Si0.5Ge0.5(100)-(2×1) slab with one Cl adsorbed on each atom of the surface dimers, reaction Cl* + GeH4 → H* + GeH3Cl, in-plane cell area 1.22 nm² by optB88-vdW//r2SCAN+rVV10 (remark: not checked against measurements; one random arrangement of the alloy) → ΔE_rxn (separated reactants → adsorbed products) 0.03 eV, overall reaction energy, separated reactants to separated products 0.11 eV, byproduct desorption energy, E_des 0.08 eV
amorphous SiO2 with 4.1×10¹⁴ OH/cm², tetrakis(dimethylamido)hafnium adsorbed on a full inhibitor layer of 2,2,6,6-tetramethyl-3,5-heptanedione (enol) (bound by Hthd + OH* → C11H19O2* + H2O; 1.4 per nm²), less one molecule per cell,, in-plane cell area 1.45 nm² by optB88-vdW//r2SCAN+rVV10 (remark: not checked against measurements; one patch of a glass that a learned potential made; the slab has a lower form) → energy of molecular adsorption, with negative values meaning bound -1.43 eV
amorphous indium gallium zinc oxide with an atomic ratio of In:Ga:Zn = 4:2:3, O atom (bonded to 3 In and 1 Zn; 3.94 Å from the defect) at interstitial H (charge -1; as a hydroxyl; nearest metals In at 2.6 Å, In at 2.7 Å, In at 3.0 Å, Zn at 3.0 Å and In at 3.2 Å) by HSE06 on r2SCAN geometries (remark: such values missed their lab check; a learned potential made the glass; metals trap two of the electrons, and in HSE06 such forms are almost never as stable as charge +1) → C_Q(¹⁷O) -3.52 MHz
hydroxylated m-ZrO2(-111) slab carrying 4.5 bridging OH per nm², acetic acid adsorbed, 1.33 nm² supercell, gas pressure 10 Pa by transition-state theory on rev-vdW-DF2//r2SCAN+rVV10 (remark: not checked against measurements; includes a rearrangement of the surface) → log10 of the equilibrium site occupancy (fraction of sites) by the intact molecule at 250 °C, neglecting reactions -0.2
amorphous InGaZnO4 (cooled at 3 K/ps), Ga atom (with a share of the trapped electrons; neighbours O at 1.88, 1.93 and 1.94 Å; nearest metal Zn at 2.40 Å; 1.53 Å from the defect) at an O vacancy holding one H (charge -1; as H on metal; the missing O was bonded to 2 In and 1 Zn; nearest metals Zn at 1.4 Å, Ga at 1.5 Å, In at 2.4 Å, Zn at 2.9 Å and Zn at 3.5 Å) by DFT-r2SCAN (remark: not checked against measurements; a learned potential made the glass; metals trap two of the electrons, and in HSE06 such forms are almost never as stable as charge +1; without the cell's charged background, about 0.2 eV higher per unit of positive charge; with the core hole its sign may differ) → initial-state Ga 1s core-level shift (CLS) from the mean Ga binding energy in the defect-free film 0.01 eV, ΔEB(Ga 1s, initial state) with respect to the same site in the defect-free cell 0.18 eV
amorphous In-Ga-Zn oxide (In:Ga:Zn = 10:1:1), In atom (bonded to 6 O; 3.03 Å from the defect) at interstitial H (charge +1; as a hydroxyl; nearest metals In at 2.6 Å, In at 2.7 Å, In at 2.7 Å, Ga at 2.9 Å and In at 3.0 Å) by DFT-r2SCAN (remark: such values missed their lab check, which had only other elements; a learned potential made the glass) → ¹¹⁵In NMR quadrupolar coupling parameter C_Q 200 MHz, EFG asymmetry parameter η 0.05
bare Mo(110) substrate, ordered monolayer of the phosphonic acid C6H7O3P (R-PO(OH)2 → RPO3* + H2, R = phenyl), 4.09 molecules/nm², 2 per cell by rev-vdW-DF2 (remark: this kind of calculation missed its lab check) → monolayer thickness (top atom of the uncoated surface to top atom of the molecules, excluding H) 7.1 Å
gas-phase atomization of CoH to Co + H by CCSD(T)//ωB97X-D3(BJ) (remark: not checked against measurements; spin-contaminated) → bond dissociation energy D_0 2.70 eV
4H-SiC in P6_3mc, hexagonal, P_Si-F_C, 4H polytype, charge +1, spin 1/2, on the hexagonal site of Si and the quasi-cubic site of C, about C1 symmetry, nucleus: F with 2 Si at 1.77 Å, part of the defect, 2.58 Å from the atom with the most spin by DFT-HSE06 → Voronoi spin population of the atom 0.071 electrons, s-projected spin magnetization within the atom's PAW sphere 0.004 electrons, local p-channel spin population (PAW-sphere projection) 0.017 electrons
reaction Co(iPr-dad)2(g) + AlI3(g) + 2 H2(g) → CoAl(s) + 4 C2H4(g) + 4 HCN(g) + 3/2 I2(g) + 4 CH4(g), iPr-dad: 1,4-diisopropyl-1,4-diazabutadiene by r2SCAN+rVV10//rev-vdW-DF2 (remark: this method missed its lab check, putting depositions too far uphill) → electronic contribution to the reaction energy 8.86 eV, free energy of reaction, ΔGr, at 200 °C and a partial pressure of 1 bar for each gas 0.98 eV, free energy of reaction, ΔGr, at 300 °C and a partial pressure of 1 bar for each gas -0.53 eV, free energy of reaction, ΔGr, at 400 °C and a partial pressure of 1 bar for each gas -2.02 eV
cubic zinc-blende AlN with 16.7% of the cations substituted by Zn and 8.33% by V, no applied stress, one SQS realization with cell contents Al36Zn8V4N48 by r2SCAN+rVV10 (remark: not checked against measurements; a structure has almost no gap, so the k-mesh may be too coarse) → energy referenced to the wurtzite polymorph 78.1 meV per formula unit
interstitial oxygen in amorphous In2O3, site that forms a peroxide in charge state 0, with O–In bond lengths of 2.13 and 2.32 Å for one O and 2.18, 2.20 and 2.47 Å for the other by DFT-r2SCAN (remark: a learned potential made the glass; not checked against measurements, and a related check on crystals missed; one site in one model) → charge-state transition level (0/2-) referenced to the VBM 0.17 eV
interstitial O in a stack of amorphous Al2O3 between W(110) electrodes with 6.2 more O per nm², 1.4 Å from the electrode's outer plane at interface 1, 8.8×10¹³ per cm² by DFT-HSE06 (remark: one site in one model; unstable Bader basins) → number of electrons transferred from the defect to the electrode (Bader) -1.06, charge state of the O atom by Bader charge partitioning -1.26 e
Al + Sr system (two neutral atoms in free space), spin-polarized (unrestricted), lowest state found by scalar-relativistic r2SCAN → spin-squared expectation value ⟨S²⟩ at 1.1 Å 3.81, spin-squared expectation value ⟨S²⟩ at 1.2 Å 0.80, spin-squared expectation value ⟨S²⟩ at 1.3 Å 0.78, spin-squared expectation value ⟨S²⟩ at 1.4 Å 0.78, spin-squared expectation value ⟨S²⟩ at 1.5 Å 0.78, spin-squared expectation value ⟨S²⟩ at 1.6 Å 0.78
gaseous B(vinyl), name: vinylboron by ωB97M-V//ωB97X-D3(BJ) → ground-state 2S + 1 value 1
an extra Ru atom in hydrogenated amorphous silicon, with 10% H, charge 0, mean over cells' lowest sites by DFT-r2SCAN (remark: this method missed its lab check; a learned potential made the glass) → NN distance around Ru 2.09 Å
gas-phase ion-pair formation e⁻ + Hguan → guan⁺ (rearranged) + H⁻ + e⁻, parent molecule: N,N'-diisopropyl-N'',N''-dimethylguanidine, guan: the neutral radical of the N,N'-diisopropyl-2-dimethylamidoguanidinato ligand by B2GP-PLYP-D3(BJ)//ωB97X-D3(BJ) (remark: not checked against measurements) → reaction threshold energy from thermochemistry at 0 K 8.91 eV
(3 OH + H2O)/GaN(0001) with one adsorbate atop every surface Ga, band of the O-H stretch of hydrogen-bonded OH2 bonded to Ga (the highest in wavenumber of 5 such; one mode per cell), 1.0 nm² per periodic cell by r2SCAN+rVV10 (remark: the slab has an unscreened polarization field; rough for a hydrogen-bonded group) → ν_anh (Morse estimate) 3038 cm^-1
gas-phase reaction NbCl4(hmds) → NbCl4 + hmds, hmds: bis(trimethylsilyl)amido by a collision-limit estimate on CCSD(T)//PBE0-D3(BJ) (remark: not checked against measurements) → log10 of the upper-bound first-order rate constant (s⁻¹) in the high-pressure limit at 200 °C -13.2, log10 of the upper-bound first-order rate constant (s⁻¹) in the high-pressure limit at 300 °C -7.1, log10 of the upper-bound first-order rate constant (s⁻¹) in the high-pressure limit at 400 °C -2.9
additional ruthenium atom in the amorphous Si4O5N2 matrix, charge -1 e, most stable site in each amorphous cell, cell-averaged by DFT-r2SCAN (remark: a learned potential made the glass) → atoms-in-molecules (AIM) charge on Ru -0.34 e, net spin moment 1 μB
Al in place of one Nb atom 4.6 Å below the Nb(110) surface by RPBE on rescaled rev-vdW-DF2 geometries (remark: the same calculation in rev-vdW-DF2 missed its lab check on pure metals) → E_f(Al_Nb) with respect to solid Al and Nb -0.69 eV
amorphous indium gallium zinc oxide with an atomic ratio of In:Ga:Zn = 2:1:1, In atom (bonded to 6 O at 2.09 to 2.53 Å), no defects, quench #6 by DFT-r2SCAN (remark: such values missed their lab check, which had only other elements; a learned potential made the glass; the sign means little, as η is near 1) → ¹¹⁵In NMR quadrupolar coupling parameter C_Q -221 MHz, EFG asymmetry parameter η 0.99
gas-phase dissociation Ru(allyl)2 → Ru(allyl) + allyl by PBE0-D3(BJ)//ωB97X-D3(BJ) (remark: not checked against measurements; a ground state's spin is unsure) → bond dissociation energy D_0 3.06 eV
gaseous Ta(GeH3)Cl4, name: tetrachloro(germyl)tantalum by binary-encounter-Bethe (BEB) theory on Hartree-Fock orbitals with an ωB97M-V threshold (remark: not checked against measurements; Hartree-Fock's electronic state may differ from DFT's) → electron collisional ionisation rate coefficient in a Maxwellian plasma with kT_e = 2 eV 3.6e-16 m³/s, electron collisional ionisation rate coefficient in a Maxwellian plasma with kT_e = 3 eV 3.4e-15 m³/s, electron collisional ionisation rate coefficient in a Maxwellian plasma with kT_e = 5 eV 2.5e-14 m³/s, electron collisional ionisation rate coefficient in a Maxwellian plasma with kT_e = 10 eV 1.4e-13 m³/s
the gas-phase dissociative electron attachment e⁻ + InMe(NH2)2 → InMe(NH2)⁻ + NH2 by PBE0-D3(BJ)//ωB97X-D3(BJ) (remark: not checked against measurements; a structure keeps a stray imaginary mode) → reaction threshold energy from thermochemistry at 0 K 1.62 eV
wurtzite CoO(0001) with 5.7 bridging OH per nm² (a model of cobalt's native oxide), reaction AcOH → OAc* + H* (by O-H scission; AcOH = acetic acid), 1.40 nm² cell by rev-vdW-DF2//r2SCAN+rVV10 (remark: not checked against measurements; this method nearly closes the oxide's gap) → reaction energy with the products still adsorbed and the surface annealed, referenced to the separated reactants -1.60 eV
zinc-blende ZnSe, Cu_i defect by HSE06 + a hydrogenic model with r2SCAN's band mass (remark: a lower state may be missing; less sure for a partly filled d or f shell; the host's gap may be too narrow; this method missed its lab check) → charge-state transition level (+/0) referenced to the VBM 2.40 eV, donor ionization energy (+/0) 0.02 eV
dissociative (e,2e) ionization of gas-phase Rh(CO) to CO⁺ and neutral Rh by CCSD(T)//ωB97X-D3(BJ) (remark: not checked against measurements; a ground state's spin is unsure; an atom's spin-orbit lowering may be too small) → reaction threshold energy from thermochemistry at 0 K 16.14 eV
hexagonal La2O3 in P-3m1, trigonal, Si_La-F_O, lowest-energy configuration for each charge state by DFT-HSE06 (remark: not checked against measurements) → defect relaxation volume for q = 0 4.7 Å³, formation energy sensitivity to equibiaxial tensile strain in the (001) plane for the defect with charge 0, ∂E_form/∂ε 0 meV/%, dE_f/dε for uniaxial stress ∥ [100] (ε > 0 in tension, q = 0, min. over orientations) -15 meV/%, strain sensitivity of the defect formation energy under [100] uniaxial tensile stress, signed maximum over orientations (q = 0) 8 meV/%
gas-phase dissociation SiH3(tBu)⁺ → SiH3⁺ + tBu by ωB97M-V//ωB97X-D3(BJ) (remark: not checked against measurements) → 0 K dissociation energy 2.39 eV
β-Si3N4 (0001) facet functionalized with NH2 at 6.0/nm² and NH at 6.0/nm², B atom (in B2H5; bonded to 3 H and B, and to N of the surface; one of 2 alike) of the adsorbed product of the step N-H* + B2H6 → N-B2H5* + H2, θ = 0.67 nm⁻² by PBEsol ΔSCF on r2SCAN+rVV10 geometries (remark: not checked against measurements; the product may have lower forms) → chemical shift ΔEb of the boron 1s binding energy relative to boron bonded to 4 hydrogen atoms and to boron in B2H6 vapour -3.18 eV
amorphous Al2O3 with 7.2×10¹⁴ OH/cm², reaction Mo(CO)6 → Mo(CO)5* + CO at a full inhibitor layer of butyltrihydroxysilane (bound by Si(nBu)(OH)3 + OH* → SiC4H11O3* + H2O; 3.6 per nm²), less one molecule per cell,, in-plane cell area 1.11 nm² by r2SCAN+rVV10 (remark: one patch of a glass that a learned potential made; the slab has a lower form) → Bader charge of the reacting O atom at the transition state -1.42 e, Bader charge of the reacting Mo atom at the transition state 1.44 e, Bader charge of the reacting C atom at the transition state 1.14 e